Q: What does r²SCAN+rVV10 on rev-vdW-DF2 geometries give for an ordered monolayer of the thiol C18H38S (R-SH → RS* + ½ H2, R = octadecyl) on clean tantalum (110) surface (3.72 molecules/nm², 2 per cell) (remark: this kind of calculation missed its lab check; such changes were mostly too negative)?
A: The change in work function on coating is -2.30 eV.

Task: estimate the ωB97X-D3(BJ) result for the transition state of the gas-phase abstraction Al(CH3CH(CH3)O)(CH3)2 + Br → Al(CH3CH(CH3)O)(CH2)(CH3) + HBr (S = 1/2 pathway).
Answer: C-H distance (breaking bond) 2.17 Å, C-H Mayer bond order (breaking bond) 0.08, Br-H distance (forming bond) 1.44 Å and Br-H Mayer bond order (forming bond) 0.88

Task: estimate the B3LYP-D4/C-PCM result for the first transition state in the aqueous cleavage of the Si-H bond of SiH2(CH3)-H (a cluster model of hydrogen-rich SiC or SiCO) by OH⁻ (3 further explicit waters, etchant at 1 mol/L, associative path; at this point: Si-O forms).
Answer: Si-H distance (bond to the leaving group) 1.486 Å, magnitude of the imaginary frequency 132 cm-1, Si-O distance (forming bond) 2.363 Å and angle between the forming bond and the bond to the leaving group 79 degrees

Q: What does r²SCAN on r²SCAN+rVV10 geometries give for the reaction Al-O + NH3 → Al-NH2 + H-O of one molecule with one Al-O bond in amorphous Al2SiO5 (at one 1.8 Å bond picked as typical, with the attacked Al bonded to 4 O, and the leaving O to 1 Si and 2 Al at angles of 92° and 138° to the bond) (remark: barely checked against measurements; a learned potential made the glass; other bonds change too; probably about 0.2 eV too low, to judge by coupled cluster on molecules; the search is unsure in glasses with a metal)?
A: The transition-state energy (relative to the free gas and the empty glass) is 3.00 eV and the activation barrier (from the molecule's lowest state beside the bond) is 2.85 eV.

Task: estimate the DFT (LDA) result for a bilayer of boron phosphide on MoSSe (Se-Mo-S from the bottom) sliding from AbA Bc to AbA Ca stacking (site order bottom to top, uppercase = anion, coherently strained layers) (remark: not checked against measurements; the LDA lacks long-range dispersion).
Answer: interlayer binding energy (in AbA Bc stacking) 13.71 meV/Å²

Q: What does DFT-HSE06 give for Zn_i at the a-SiO2/a-InGaZnO4 interface (model no. 2) (amorphous SiO2 layer, 0.7 Å away from interface 1, bonded to 4 oxygen atom(s) when the charge is +2 and 4 when it is 0) (remark: one site in one model; this method missed its lab check)?
A: The isotropic In-115 hyperfine coupling of the atom with the most spin (charge state +1) is 10705.7 MHz.

Task: estimate the DFT-HSE06 result for the Cr_B defect in cubic BAs (total magnetic moment 3 μB for q = 0 and 4 μB for q = -1) (remark: such values missed their lab check).
Answer: emission width at 0 K (hole capture at charge -1) 0.12 eV

Task: estimate the PBE0-D3(BJ)//ωB97X-D3(BJ) result for the gas-phase protolysis SiH(N(CH3)2)3 + CH3OH → SiH(N(CH3)2)2(OCH3) + HN(CH3)2 (remark: the same calculation in ωB97M-V missed its lab check on activation energies).
Answer: activation enthalpy at 298 K (from separated reactants, singlet path) 54.8 kJ/mol

Task: estimate the RPBE//rev-vdW-DF2 result for Mo(NH2)(PF3)4(ad) → Mo(NH)(PF3)4(ad) + H(ad) on β-Mo2N(001) (Mo/N-terminated).
Answer: activation barrier from the adsorbed reactant 1.23 eV

Task: estimate the CCSD(T)//ωB97X-D3(BJ) result for the gas-phase ion-pair formation e⁻ + Mg(OH)(OtBu) → Mg(OH)⁻ + OtBu⁺ (rearranged) + e⁻ (remark: not checked against measurements).
Answer: thermochemical threshold energy at 0 K 9.05 eV

Task: estimate the r²SCAN+rVV10 with HSE06 band edges result for B on Mo's site in 2H-MoTe2 (space group P63/mmc) (remark: such peaks were too low in GaN; this method missed its lab check on levels).
Answer: emission peak if radiative (hole capture at charge -1) 0.53 eV

Q: What does RPBE//r²SCAN+rVV10 give for the reaction O-W(NtBu)2(NMe2)* + N2H4 → O-W(NtBu)2(NHNH2)* + HNMe2 (co-reactant's ligand exchange; following O-H* + W(NtBu)2(NMe2)2 → O-W(NtBu)2(NMe2)* + HNMe2; the grafted W is bonded to one O of the surface) on α-cristobalite SiO2(101) with 4.9 single silanols per nm² (1.63 nm² cell) (remark: r2SCAN+rVV10 missed its lab check on barriers; a higher saddle may lie on the way; a lower path may exist)?
A: The activation barrier (from the adsorbed state) is 1.57 eV, the transition-state energy (relative to the separated reactants) is 1.41 eV and the reverse barrier (from the adsorbed products) is 0.86 eV.

Task: estimate the PBE0-D3(BJ)//ωB97X-D3(BJ) result for gaseous Rh(CH3N(CH3)NH)Cl2.
Answer: energy of the triplet relative to the singlet 15.4 kJ/mol

Q: What does PBEsol on r²SCAN geometries give for an additional gallium atom in the amorphous HfO2 matrix (lowest-energy site per supercell, averaged over supercells) (remark: not checked against measurements; a learned potential made the glass; charge or spin leaves the guest in some cells; this method may prefer other sites)?
A: The transition level above valence band (+1/0) is 3.23 eV.

Task: estimate the r²SCAN+rVV10 result for the As_Bi defect in rhombohedral Bi2Se3 (space group #166).
Answer: distance from the As atom to its nearest neighbour, Se (charge 0) 2.51 Å and displacement of the As atom from the lattice site (charge 0) 0.09 Å

Task: estimate the HSE06-D3(BJ)//r²SCAN+rVV10 result for the etch step (*Ge)(*Si)(*SiF)GeF + F(g) → (*Ge)(*Si)GeF2 + *SiF• (F• breaking the Ge-Si dimer bond, from the Ge side) on Si0.5Ge0.5(100)-(2×1), with one F on each dimer atom (at a site where one Ge atom starts bonded to F at 1.74, Si at 2.40, Si at 2.47, Ge at 2.44 Å, 1.22 nm² cell) (remark: this method missed its lab check on barriers; a barrierless path may exist; a lower path may exist; any barrier to the etchant's arrival is left out; its electronic state is in doubt; one random arrangement of the alloy; semilocal DFT tends to lower or remove radicals' barriers; the saddle covers only a later part of the step; the saddle covers only part of the step).
Answer: reverse barrier 0.60 eV

Q: What does r²SCAN+rVV10//rev-vdW-DF2 give for the reaction Ni(dmap)2* → Ni(CH3N(CH3)CHCH(CH3)O)(dmap)* + H* on Ni/Si-terminated NiSi(111) precovered with 2.6 N(CH3)2 per nm² (1.54 nm² cell, dmap: 1-dimethylamino-2-propoxide) (remark: the same calculation in rev-vdW-DF2 missed its lab check on clean surfaces' barriers; the layer rearranges into a higher form than its reference, and a lower one may exist)?
A: The activation barrier from the adsorbed reactant is 2.19 eV.

Task: estimate the LAK on r²SCAN geometries result for an O atom (bonded to 1 Ga and 3 Zn; to 4 Zn without the defect; 2.78 Å from the defect) at an O vacancy (charge 0; the missing O was bonded to 2 Ga and 2 Zn; nearest metals Ga at 1.2 Å, Ga at 1.6 Å, Zn at 2.4 Å, Zn at 2.4 Å and Zn at 3.4 Å) in non-crystalline Ga-Zn oxide of metal composition Ga:Zn = 1:1 (remark: such values missed their lab check; a learned potential made the glass).
Answer: quadrupole coupling C_Q of ¹⁷O -4.72 MHz

Q: What does r²SCAN with HSE06 band edges give for interstitial Ti in InAl3As4 (space group P-43m) (an ordered alloy) (remark: a lower state may be missing)?
A: The zero phonon line (electron capture at charge +2) is 1.47 eV, the relaxation energy (electron capture at charge +2) is 0.13 eV, the mean phonon energy (electron capture at charge +2) is 34 meV, the lower bound on the Huang Rhys factor (electron capture at charge +2) is 3.7, the classical barrier to nonradiative capture (electron capture at charge +2) is 3.53 eV and the emission width at 300 K (electron capture at charge +2) is 0.20 eV.

Q: What does LAK on r²SCAN geometries give for an O atom (bonded to 2 Ga and 1 Zn; 3.01 Å from the defect) at an O vacancy holding one H (charge -1; as H on metal; the missing O was bonded to 3 Ga; nearest metals Ga at 1.5 Å, Ga at 1.5 Å, Ga at 1.8 Å, Ga at 3.3 Å and Ga at 3.5 Å) in non-crystalline Ga-Zn oxide of metal composition Ga:Zn = 5:1 (remark: such values missed their lab check; a learned potential made the glass; metals trap two of the electrons)?
A: The quadrupole coupling C_Q of ¹⁷O is 5.36 MHz.

Q: What does rev-vdW-DF2//r²SCAN+rVV10 give for the etch step (*N)3SiF + HF(g) + HF(g) → (*N)2SiF2 + *NH + HF(g) (HF breaking the Si-N back bond, with a second HF as the proton's relay) on amorphous Si3N4 with 4.3 F and 4.3 NH per nm² (at the Si that starts bonded to F at 1.58, N at 1.73, N at 1.77 and N at 1.80 Å, whose 1.80 Å bond breaks, 1.16 nm² cell) (remark: r2SCAN+rVV10 missed its lab check on barriers; a lower path may exist; its edge-sharing tetrahedra may be unusually reactive; one patch of a glass that a learned potential made; one site of one small amorphous model; the surface is metastable, as it has a lower form)?
A: The activation barrier (from the adsorbed state) is 1.34 eV, the transition-state energy (relative to the separated reactants) is 0.24 eV and the reverse barrier (from the adsorbed products) is 2.69 eV.

Q: What does DD-r²SCAN give for the Ru_i defect in 4H-SiC (total magnetic moment 0 μB for q = 0 and 1 μB for q = -1) (remark: one charge is never the lowest (negative U); such barriers missed their lab check, and real ones can be far lower)?
A: The classical capture barrier from the configuration-coordinate curves (electron capture at charge 0) is 0.14 eV, the Marcus capture barrier (electron capture at charge 0) is 0.12 eV and the Marcus capture barrier (hole capture at charge -1) is 0.93 eV.

Task: estimate the HSE06 on r²SCAN geometries result for an In atom (bonded to 5 O at 2.08 to 2.34 Å) in amorphous In-Ga-Zn-O (In:Ga:Zn = 1:4:1) (pristine, quenched model 4) (remark: such values missed their lab check, which had only other elements; a learned potential made the glass).
Answer: quadrupole coupling C_Q of ¹¹⁵In -275 MHz

Task: estimate the RPBE//r²SCAN+rVV10 result for the reaction Zr* + 4 F* + HI(g) → ZrF3I(g) + HF(g) at the added Zr atom (originally bonded to 6 F) on β-ZrF4(100) bearing one additional ZrF4 unit (periodic surface cell, 1.54 nm² in area) (remark: r2SCAN+rVV10 missed its lab check on which materials etch).
Answer: overall reaction energy per atom removed 0.15 eV